Calculated properties

Crystal  Space group  Case  Theory  Computed bandgap energy [eV]
GeMoSe3Te  Pm  -  DFT-HSE06  0.00
triclinic ZrTeSe  P1  P1 ordered phase, 67% dissimilar pairs  DFT-HSE06  0.00